ωB97X-D3(BJ) gives the metathesis reaction YCl₃ + Zn(C₂H₅)₂ → Y(C₂H₅)Cl₂ + Zn(C₂H₅)Cl in the gas phase a r_Y–C (new bond in product 1) of 2.28 Å, a Mayer bond order of the new Y-C bond in the first product of 0.93, an Y Hirshfeld charge (first product) of 0.78 e, a length of the newly formed Zn–Cl bond in the second product of 2.11 Å, a MBO(Zn–Cl) for the new bond in the second product of 1.02 and a Hirshfeld charge on Zn in the second product of 0.50 e.